{"formula": "Ba₂FeTaO₆", "sg": "Fm3̄m, no. 225", "xc": "PBE+U", "formation enthalpy [eV atom⁻¹]": -3.05}
{"formula": "ZrPtSSe₃", "sg": "P3m1, no. 156", "xc": "PBE+D3(BJ)", "formation enthalpy [eV atom⁻¹]": -0.93}